Computed values

Compound, Functional, Barrier height ΦBn [eV]
ZrO₂(210) (polar orthorhombic hafnia type)/V(110) interface, r²SCAN+rVV10 with HSE06 band edges, 1.15